First-principles data

B3LYP gives MgSn2ZnTe4 (Pmm2) a calculated E_g of 1.09 eV. rVV10 gives Br (Cmce, No. 64) a calculated E_g of 1.14 eV.